crystal; space group; method; remark; static dielectric constant κ
YScInN3 (yttrium scandium indium nitride); I4mm, No. 107; PBEsol; doubtful; 80.1